At the r²SCAN level, H4 Pt3 Y1 (space group P6_3/mmc) shows a density of 13.33 g/cm³, an energy above competing phases of 100 meV/atom, a cohesive energy of 4.25 eV/atom and a states at Fermi level of 0.239 per eV per atom.

According to r²SCAN, buetschliite (K2Ca(CO3)2) has a density of 2.63 g/cm³, an energy above competing phases of -18 meV/atom and a cohesive energy of 5.45 eV/atom. In the lab, K2Ca(CO3)2 (R-3m) shows a density of 2.61 g/cm³ (buetschliite).

At the r²SCAN level, LiPt2Cu (space group P2/m) shows a density of 14.10 g/cm³, an energy above competing phases of 7 meV/atom, a cohesive energy of 4.64 eV/atom and a states at Fermi level of 0.33 per eV per atom.

According to r²SCAN, In1 Li2 Pt1 (space group F-43m) has a density of 8.49 g/cm³, an energy above competing phases of -48 meV/atom, a cohesive energy of 3.44 eV/atom and a states at Fermi level of 0.34 per eV per atom.

According to r²SCAN+rVV10, Ca1 Mn2 Sb2 (space group P-3m1) has a density of 5.03 g/cm³ and a cohesive energy of 3.57 eV/atom.

At the r²SCAN level, H5 La2 (space group P4/mmm) shows a density of 5.30 g/cm³, an energy above competing phases of 6 meV/atom, a cohesive energy of 3.50 eV/atom and a states at Fermi level of 0.19 per eV per atom.

According to r²SCAN, Rh2 Sb1 (space group Fm-3m) has a density of 10.10 g/cm³, a cohesive energy of 4.85 eV/atom and a states at Fermi level of 0.40 per eV per atom.

At the r²SCAN level, B1 N1 Zr2 (space group Cmcm) shows a density of 6.68 g/cm³, an energy above competing phases of 36 meV/atom, a cohesive energy of 6.95 eV/atom and a states at Fermi level of 0.30 per eV per atom.

According to r²SCAN+rVV10, I4 Na2 Sn1 (space group Cmcm) has a density of 4.30 g/cm³, an energy above competing phases of 18 meV/atom and a cohesive energy of 2.70 eV/atom.

At the r²SCAN level, Na1 Nd1 O6 Ti2 (space group Pmc2_1) shows a density of 5.22 g/cm³ and an energy above competing phases of -26 meV/atom.

At the r²SCAN level, B1 O6 Sc3 (space group P6_3/m) shows a density of 3.38 g/cm³, an energy above competing phases of 53 meV/atom and a cohesive energy of 7.04 eV/atom.

According to r²SCAN, Ba2 Lu1 O6 Sb1 (space group Fm-3m) has a density of 7.57 g/cm³, an energy above competing phases of -120 meV/atom and a cohesive energy of 5.75 eV/atom.

According to r²SCAN, NaIOF2 (space group Cmc21) has a density of 3.77 g/cm³, an energy above competing phases of 126 meV/atom and a cohesive energy of 2.96 eV/atom.

According to r²SCAN+rVV10, stannous sulfide (SnS) (space group Cmc2_1) has a density of 5.04 g/cm³, an energy above competing phases of 87 meV/atom and a cohesive energy of 3.71 eV/atom. In experiments on SnS (Pnma), the density is 5.08 g/cm³ (288 to 298 K) and the cohesive energy is 682 kJ/mol (heats of formation).

According to r²SCAN, hexagonal barium titanium oxide has a density of 5.86 g/cm³, an energy above competing phases of 8 meV/atom and a cohesive energy of 6.45 eV/atom. When it is measured, the density is 5.8 g/cm³ (hexagonal).

At the r²SCAN+U level, double perovskite Ba2MgMoO6 shows a density of 6.14 g/cm³ and an energy above competing phases of -39 meV/atom.